Compound	Case	Theory	Remark	E<sub>seg</sub>,min (from a substitutional site in bulk CoSi<sub>2</sub>, negative if bound) [eV]
Si at a Co site of the [001] Σ5 (310) symmetric tilt grain boundary in C1 (CaF2-type) CoSi<sub>2</sub>	0.89 nm² per antisite atom	RPBE	not checked against measurements	-1.03